Calculated properties

gas-phase ligand exchange via proton transfer WF6 + CH3C(O)OH → W(CH3C(O)O)F5 + HF; ωB97M-V//ωB97X-D3(BJ) (remark: this method missed its lab check on transition metals' reaction enthalpies); enthalpy of reaction at 298 K: 41.7 kJ/mol; reaction free energy ΔG at 100 °C and 1 bar: 43.7 kJ/mol; reaction free energy ΔG at 200 °C and 1 bar: 44.6 kJ/mol; reaction free energy ΔG at 300 °C and 1 bar: 45.4 kJ/mol; reaction free energy ΔG at 400 °C and 1 bar: 46.2 kJ/mol
the gas-phase ligand exchange TiHBr3 + SiH4 → TiH2Br2 + SiH3Br; PW6B95-D3(BJ)//ωB97X-D3(BJ) (remark: not checked against measurements); enthalpy of reaction at 298 K: 117.2 kJ/mol
gas-phase ligand exchange between GeH3Cl and BH3 to form GeH4 and BH2Cl; CCSD(T)//ωB97X-D3(BJ) (remark: not checked against measurements); enthalpy of reaction at 298 K: -34.6 kJ/mol
the gas-phase reaction Ru(cyclo[CHCHCHCHN])(EtCp) + Si(OH)3(Si(OH)3) → Ru(Si(OH)3)(EtCp) + Si(OH)3(cyclo[NCHCHCHCH]), second reactant: a molecular model of an oxygen vacancy, which is an Si-Si bond; surface modeled: silica; PW6B95-D3(BJ)//ωB97X-D3(BJ) (remark: not checked against measurements; the new group bends back onto the metal, which a surface may not allow); enthalpy of reaction at 298 K: 139.6 kJ/mol